Computed values

Task: estimate the optB88-vdW//rev-vdW-DF2 result for NBN(ads) on Ru(0001) (remark: the same calculation in rev-vdW-DF2 missed its lab check).
Answer: formation energy (against NH3(g), BH3(g) and H2(g)) -1.07 eV